Calculated properties

Task: estimate the DFT-PBEsol result for an ultrathin sheet of BiSbS3.
Answer: electron affinity 5.22 eV